* tetragonal BiScMg in #129: SCAN density of states N(E) averaged over approximately EF ± 0.2 eV 0.792 states/eV per atom
* cubic Ir2MnHf in #225: HSE06 density of states N(E) averaged over approximately EF ± 0.2 eV 0.124 states/eV per atom, spin polarization near EF 93.95 %, G_VRH 88.61 GPa, aggregate Young's modulus Y (VRH) 234.1 GPa, stiffness matrix element C11 281.4 GPa, stiffness matrix element C12 186.5 GPa
* B11 AuTi in #129, -3% (110) biaxial strain: AM05 density of states N(E) averaged over approximately EF ± 0.2 eV 0.507 states/eV per atom, average band velocity magnitude at EF 4.069 10⁵ m/s, E_strain 34.83 meV atom⁻¹, mean in-plane stress (negative in compression) -12.12 GPa
* Zr2GeC MAX phase in #194, +0.75% (0001) biaxial strain: HSE06 density of states N(E) averaged over approximately EF ± 0.2 eV 0.284 states/eV per atom, E_strain 1.744 meV atom⁻¹, mean in-plane stress (negative in compression) 2.139 GPa
* orthorhombic ZnPt2Ca2 in #71: HSE06 density of states N(E) averaged over approximately EF ± 0.2 eV 0.318 states/eV per atom, G_VRH 36.04 GPa, aggregate Young's modulus Y (VRH) 94.25 GPa, VRH Poisson's ratio 0.308, longitudinal wave velocity of the polycrystalline aggregate 3.932 km s⁻¹, aggregate shear-wave velocity VS 2.072 km s⁻¹
* cubic In2Au in #225, under +5.4% shear between [001] and [110]: OFR2 (remark: doubtful: the k-mesh, or the interpolation on it, may be too coarse) density of states N(E) averaged over approximately EF ± 0.2 eV 0.348 states/eV per atom, average band velocity magnitude at EF 11.08 10⁵ m/s
* hexagonal Bi2CoZr3Hf3 in #189, under biaxial strain of +1% in the (0001) plane, other dimensions fixed: PBEsol density of states N(E) averaged over approximately EF ± 0.2 eV 0.730 states/eV per atom, E_strain 3.532 meV atom⁻¹, mean in-plane stress (negative in compression) 2.761 GPa
* KOsOBr4 in C2/m: LDA (remark: doubtful: the average over energy may be far from the value at the Fermi level itself, and can even change the other way) density of states N(E) averaged over approximately EF ± 0.2 eV 0.946 states/eV per atom
* rhombohedral Bi3S4 in #166, -0.8% (0001) biaxial strain: rVV10 density of states N(E) averaged over approximately EF ± 0.2 eV 0.364 states/eV per atom, E_strain 1.072 meV atom⁻¹, mean in-plane stress (negative in compression) -0.625 GPa
* cubic CoRhMnHf in #216: WC density of states N(E) averaged over approximately EF ± 0.2 eV 0.507 states/eV per atom, average band velocity magnitude at EF 3.220 10⁵ m/s, spin polarization near EF 16.34 %, maximum site-projected spin moment 3.514 μ_B
* monoclinic In3AuAg in #10: r²SCAN density of states N(E) averaged over approximately EF ± 0.2 eV 0.383 states/eV per atom
* monoclinic PtS2F2 in #12: rev-vdW-DF2 density of states N(E) averaged over approximately EF ± 0.2 eV 0.489 states/eV per atom